Simulation summary

Al2Cu4Pa (I4/mmm)
functional: r²SCAN
mean Bader charge on protactinium atoms: 1.58 e
mean Bader charge on copper atoms: -0.93 e
mean Bader charge on aluminum atoms: 1.07 e

Bi2Ca3HLi (Pnma)
functional: r²SCAN+rVV10
mean Bader charge on lithium atoms: 0.84 e
mean Bader charge on calcium atoms: 1.40 e
mean Bader charge on bismuth atoms: -2.11 e
mean Bader charge on hydrogen atoms: -0.83 e

HgI6Li2Mg (R3)
functional: r²SCAN+rVV10
mean Bader charge on lithium atoms: 0.90 e
mean Bader charge on magnesium atoms: 1.67 e
mean Bader charge on mercury atoms: 0.48 e
mean Bader charge on iodine atoms: -0.66 e

Ba2LiNpO6 (C2/m)
functional: r²SCAN
mean Bader charge on lithium atoms: 0.91 e
mean Bader charge on barium atoms: 1.62 e
mean Bader charge on neptunium atoms: 2.82 e
mean Bader charge on oxygen atoms: -1.16 e

N3NbTh (Cmcm)
functional: r²SCAN
mean Bader charge on thorium atoms: 2.56 e
mean Bader charge on niobium atoms: 2.29 e
mean Bader charge on nitrogen atoms: -1.62 e

CaRh4Ga6 (P-6m2)
functional: r²SCAN
mean Bader charge on calcium atoms: 1.41 e
mean Bader charge on rhodium atoms: -0.95 e
mean Bader charge on gallium atoms: 0.40 e

Fe2Rh (P-3m1)
functional: r²SCAN
mean Bader charge on iron atoms: 0.39 e
mean Bader charge on rhodium atoms: -0.78 e

BiLaS (I4/mmm)
functional: r²SCAN+rVV10
mean Bader charge on lanthanum atoms: 1.78 e
mean Bader charge on bismuth atoms: -0.44 e
mean Bader charge on sulfur atoms: -1.34 e

Ru4PtGa5 (P4/mmm)
functional: r²SCAN
mean Bader charge on ruthenium atoms: -0.58 e
mean Bader charge on platinum atoms: -0.83 e
mean Bader charge on gallium atoms: 0.63 e

Li3Pa2USe6 (C2/m)
functional: r²SCAN
mean Bader charge on lithium atoms: 0.91 e
mean Bader charge on protactinium atoms: 1.73 e
mean Bader charge on uranium atoms: 1.80 e
mean Bader charge on selenium atoms: -1.33 e

AlCrGeO6 (P42nm)
functional: r²SCAN+U
mean Bader charge on aluminum atoms: 2.60 e
mean Bader charge on chromium atoms: 2.23 e
mean Bader charge on germanium atoms: 2.58 e
mean Bader charge on oxygen atoms: -1.23 e

Ir3SiZn2 (Cmmm)
functional: r²SCAN
mean Bader charge on iridium atoms: -0.91 e
mean Bader charge on zinc atoms: 0.64 e
mean Bader charge on silicon atoms: 1.43 e

MgMnGeO4 (Imma)
functional: r²SCAN+U
mean Bader charge on magnesium atoms: 1.75 e
mean Bader charge on manganese atoms: 1.51 e
mean Bader charge on germanium atoms: 2.48 e
mean Bader charge on oxygen atoms: -1.44 e

NiSc3Zn2 (P4/mmm)
functional: r²SCAN
mean Bader charge on scandium atoms: 1.46 e
mean Bader charge on nickel atoms: -1.68 e
mean Bader charge on zinc atoms: -1.35 e

Br12CaCd3Rb4 (Im-3m)
functional: r²SCAN+rVV10
mean Bader charge on rubidium atoms: 0.89 e
mean Bader charge on calcium atoms: 1.53 e
mean Bader charge on cadmium atoms: 1.11 e
mean Bader charge on bromine atoms: -0.70 e

BaMgS3Zn (Cmcm)
functional: r²SCAN
mean Bader charge on barium atoms: 1.51 e
mean Bader charge on magnesium atoms: 1.71 e
mean Bader charge on zinc atoms: 0.88 e
mean Bader charge on sulfur atoms: -1.37 e

Al5Rh4V (P4/mmm)
functional: r²SCAN
mean Bader charge on vanadium atoms: 0.05 e
mean Bader charge on rhodium atoms: -2.17 e
mean Bader charge on aluminum atoms: 1.72 e

Ag2GeO3 (P212121)
functional: r²SCAN
mean Bader charge on silver atoms: 0.62 e
mean Bader charge on germanium atoms: 2.43 e
mean Bader charge on oxygen atoms: -1.22 e

TaV4W5 (P4/mmm)
functional: r²SCAN
mean Bader charge on tantalum atoms: 0.65 e
mean Bader charge on vanadium atoms: 0.74 e
mean Bader charge on tungsten atoms: -0.72 e

Au10MgSr (Pmmm)
functional: r²SCAN
mean Bader charge on strontium atoms: 1.52 e
mean Bader charge on magnesium atoms: 1.57 e
mean Bader charge on gold atoms: -0.31 e

La2FePtSi4 (Amm2)
functional: r²SCAN
mean Bader charge on lanthanum atoms: 1.48 e
mean Bader charge on iron atoms: 0.06 e
mean Bader charge on platinum atoms: -1.64 e
mean Bader charge on silicon atoms: -0.34 e

Ba4Bi3O12Tl (C2/m)
functional: r²SCAN
mean Bader charge on thallium atoms: 1.61 e
mean Bader charge on barium atoms: 1.60 e
mean Bader charge on bismuth atoms: 2.35 e
mean Bader charge on oxygen atoms: -1.26 e

Cu2O5V (Pnnm)
functional: r²SCAN
mean Bader charge on copper atoms: 1.34 e
mean Bader charge on vanadium atoms: 2.25 e
mean Bader charge on oxygen atoms: -0.99 e

AsB2Nb4Sn (P-6m2)
functional: r²SCAN
mean Bader charge on niobium atoms: 1.23 e
mean Bader charge on tin atoms: -0.63 e
mean Bader charge on boron atoms: -1.61 e
mean Bader charge on arsenic atoms: -1.08 e